Computed values

| Compound | Symmetry | System | Method | Remark | Result | expt. |
|---|---|---|---|---|---|---|
| hcp Al | P63/mmc | - | CHGNet 0.3.0 (machine-learned potential) | - | G_VRH 11.78 GPa; E_VRH 33.01 GPa; C11 80.46 GPa; C12 50.70 GPa; C13 45.50 GPa; C33 63.68 GPa | Al (Fm-3m): shear modulus = 26 GPa (bulk); Al (fcc, Fm-3m): Young's modulus = 68.9 GPa (298 K) |
| HfZr2Cr | Pmmm | -3% biaxial strain in the (010) plane, other dimensions held | PBEsol | - | calculated bandgap 0.00 eV | - |
| tetragonal Ca2HfZrO6 | P4/mmm, no. 123 | - | MACE-MPA-0 (machine-learned potential) | - | lowest Γ-point phonon frequency excluding acoustic modes (imaginary reported as negative) -158.6 cm^-1 | - |
| orthorhombic VTa2NbO8 | Cmmm, no. 65 | - | rSCAN | - | density of states N(E) averaged over approximately EF ± 0.4 eV 0.347 states/eV per atom; degree of spin polarisation around EF 45.86 %; maximum local spin moment 2.223 μ_B | - |
| monoclinic ZrO2 | P21/c | -1.5% biaxial strain in the (010) plane | LDA | - | CBM effective mass 1.21 m_0 | - |
| Sm8NiZn3 | P63mc | - | PBE | - | atomic volume 26.7 Å^3/atom | - |
| trigonal Co7GeSi | P3m1, no. 156 | - | PBEsol | - | density of states N(E) averaged over approximately EF ± 0.2 eV 1.213 states/eV per atom; degree of spin polarisation around EF -61.55 %; maximum local spin moment 1.568 μ_B | - |
| Cr2Te3 | R-3 | - | PET-OMat-S (machine-learned potential) | - | E_form -0.21 eV/atom | - |
| hexagonal Al2Se3 | P61, no. 169 | 2 GPa | PBE | - | calculated bandgap 2.11 eV | Al2Se3 (wurtzite, P63mc) at ambient pressure: band gap = 3.1 eV (298 K) |
| tetragonal KLaTi2O6 | P4/mmm, no. 123 | biaxial ε∥ = -1.5%, (100) plane | LDA | doubtful | mh* (harmonic average over directions) 1.335 m_0 | - |
| PtCoO2 | R-3m | -1.5% biaxial strain in the (0001) plane | PET-MAD-S 1.6 (machine-learned potential) | - | atomic volume 9.9 Å^3/atom | - |
| Hf2TeSeS2 | - | sheet | LDA | - | calculated bandgap 0.52 eV | - |